Simulation summary

Task: estimate the DFT-r2SCAN result for FeNi2Au [I4/mmm].
Answer: worst-axis ρ_0λ 10.9 ×10⁻¹⁶ Ω m² and charge-current spin polarization P_j 53 %

Task: estimate the DFT-r2SCAN result for YNi2GeP [I4mm].
Answer: worst-axis ρ_0λ 14.9 ×10⁻¹⁶ Ω m²

Task: estimate the DFT-r2SCAN result for CuS2 [Pnnm].
Answer: worst-axis ρ_0λ 15.0 ×10⁻¹⁶ Ω m²

Task: estimate the r²SCAN+rVV10 result for Ge2SbSe3 [P2_1/m].
Answer: worst-axis ρ_0λ 282 ×10⁻¹⁶ Ω m²

Task: estimate the DFT-r2SCAN result for Pt8Zn2Sb [C2/m].
Answer: worst-axis ρ_0λ 17.3 ×10⁻¹⁶ Ω m²

Q: What does DFT-r2SCAN give for YPd2Ge2 [P4/nmm]?
A: The worst-axis ρ_0λ is 19.3 ×10⁻¹⁶ Ω m².

Q: What does DFT-r2SCAN give for Nb2V3Ni [P6_3/mmc]?
A: The worst-axis ρ_0λ is 12.8 ×10⁻¹⁶ Ω m².

Task: estimate the DFT-r2SCAN result for Ca3Cu4Ge4 [Immm].
Answer: worst-axis ρ_0λ 20.1 ×10⁻¹⁶ Ω m²

Q: What does DFT-r2SCAN give for TiV2Ga2 [P4/mbm]?
A: The worst-axis ρ_0λ is 41.7 ×10⁻¹⁶ Ω m².

Task: estimate the DFT-r2SCAN result for CaZn6Ga2 [P4/mmm].
Answer: worst-axis ρ_0λ 13.6 ×10⁻¹⁶ Ω m²

Q: What does DFT-r2SCAN give for TiAgAu [P4/nmm]?
A: The worst-axis ρ_0λ is 28.2 ×10⁻¹⁶ Ω m².

Task: estimate the DFT-r2SCAN result for Ba2NiSi3 [P-62m].
Answer: worst-axis ρ_0λ 78.5 ×10⁻¹⁶ Ω m²